Computed values

- monoclinic NpSc₂K₂Se₆ [C2/m]: r2SCAN+rVV10 Se 4p PDOS per atom integrated over occupied states 4.7, occupied Se 4p band center relative to the valence band maximum -1.69 eV
- Y2ZrZn3 [P-3m1]: r2SCAN Y 4d PDOS per atom integrated over occupied states 2.6, Y 4d-band center vs. E_F (occupied states) -1.78 eV, Zr 4d PDOS per atom integrated over occupied states 3.4, Zr 4d-band center vs. E_F (occupied states) -1.43 eV, Zn 3d PDOS per atom integrated over occupied states 9.9, Zn 3d-band center vs. E_F (occupied states) -7.20 eV